Computed values

zinc-blende Ge0.5Si0.5 (space group F-43m), P_Si center, ordered approximant, net defect charge +1 e, e-ph scattering omitted / PBEsol (partly with r2SCAN force constants) + T-matrix and Boltzmann transport (remark: the same calculation in r2SCAN missed its lab check on dopants that give free carriers; the real, disordered material conducts heat much less well) / n_defect for a 10% reduction in κ_L at room temperature: 1.2e+20 per cm³
4H-silicon carbide, Se_C center, 4H structure, uncharged defect at the h site of the C sublattice, mean over all directions / HSE06 (partly with r2SCAN force constants) + T-matrix and Boltzmann transport (remark: the same calculation in r2SCAN missed its lab check; from a small supercell, whose images affect the defect strongly) / n_defect for a 10% reduction in κ_L at room temperature: 1.9e+18 per cm³ / n_defect for a 50% reduction in κ_L at room temperature: 4.1e+19 per cm³
corundum (alumina), Ta_Al center, q = +2, w/o free-carrier scattering, directional avg. / r2SCAN + T-matrix and Boltzmann transport (remark: this method missed its lab check on dopants that give free carriers; the defect's scattering is probably a little low; may not be converged in the phonon mesh) / n_defect for a 10% reduction in κ_L at room temperature: 1.2e+19 per cm³ / n_defect for a 50% reduction in κ_L at room temperature: 2.2e+20 per cm³
aluminum nitride, Na_i center, q = +1, w/o free-carrier scattering, directional avg. / r2SCAN + T-matrix and Boltzmann transport (remark: this method missed its lab check on dopants that give free carriers; the defect's scattering is probably a little low) / n_defect for a 10% reduction in κ_L at room temperature: 1.3e+19 per cm³ / n_defect for a 50% reduction in κ_L at room temperature: 2.1e+20 per cm³
gallium arsenide, Sb_Ga center, +2 charge state, excluding phonon scattering by free carriers / PBEsol (partly with r2SCAN force constants) + T-matrix and Boltzmann transport (remark: the same calculation in r2SCAN missed its lab check on dopants that give free carriers; the defect's scattering is probably a little low; the change in the bonds probably reaches beyond the atoms calculated; from a small supercell, whose images affect the defect strongly) / n_defect for a 10% reduction in κ_L at room temperature: 3.5e+19 per cm³ / n_defect for a 50% reduction in κ_L at room temperature: 5.6e+20 per cm³
alpha-gallium oxide, H_i center, q = +1, w/o free-carrier scattering, directional avg. / r2SCAN + T-matrix and Boltzmann transport (remark: this method missed its lab check on dopants that give free carriers; the defect's scattering is probably a little low) / n_defect for a 10% reduction in κ_L at room temperature: 1.8e+20 per cm³
magnesium oxide, Be_Mg center, neutral, Be relaxed off-center / HSE06 (partly with r2SCAN force constants) + T-matrix and Boltzmann transport (remark: the same calculation in r2SCAN missed its lab check) / n_defect for a 10% reduction in κ_L at room temperature: 4.3e+19 per cm³ / n_defect for a 50% reduction in κ_L at room temperature: 7.8e+20 per cm³
indium gallium zinc oxide (space group R3m), Fe_Ga center, ordered cell, q = +1, 4 unpaired spins, no phonon-electron scattering, isotropic average / PBEsol (partly with r2SCAN force constants) + T-matrix and Boltzmann transport (remark: the same calculation in r2SCAN missed its lab check on dopants that give free carriers; the defect's scattering is probably a little low; leaves out scattering by the defect's spin or reorientation; the change in the bonds probably reaches beyond the atoms calculated; the real, disordered material conducts heat much less well) / n_defect for a 10% reduction in κ_L at room temperature: 3.3e+20 per cm³
silicon, Ga_Si center, -1 charge state, excluding phonon scattering by free carriers / PBEsol (partly with r2SCAN force constants) + T-matrix and Boltzmann transport (remark: the same calculation in r2SCAN missed its lab check on dopants that give free carriers) / n_defect for a 10% reduction in κ_L at room temperature: 8.6e+18 per cm³ / n_defect for a 50% reduction in κ_L at room temperature: 2.2e+20 per cm³
gallium nitride, O_i center, neutral defect, directionally averaged / r2SCAN + T-matrix and Boltzmann transport (remark: this method missed its lab check; rough, as an atom is too loosely held to be harmonic) / n_defect for a 10% reduction in κ_L at room temperature: 3.7e+18 per cm³ / n_defect for a 50% reduction in κ_L at room temperature: 6e+19 per cm³